Computed values

Te2As2S (R-3m, no. 166) was studied in BEEF-vdW, where its compression modulus equals 26 GPa.